cubic Pu2La2O7 (Fd-3m) | r2SCAN+U | formation energy: -3.66 eV/atom
monoclinic PuRb2CsI8 (P2/m) | r2SCAN+rVV10 | volume: 43.4 Å³/atom
Mg2RuRhAs2 (Ibam) | DFT (r2SCAN) | wavelength (dip in reflectance): 520 nm | reflectance (dip in reflectance): 36 %
La2YAs2 (P4/mbm) | r2SCAN+rVV10 (remark: metallic, and in good metals electrons carry most of the heat) | bulk over shear modulus: 1.79 | longitudinal sound speed: 4.39 km/s | transverse sound speed: 2.48 km/s | mean sound speed: 2.76 km/s | Debye temperature: 273 K | minimum lattice thermal conductivity: 0.58 W/(m K)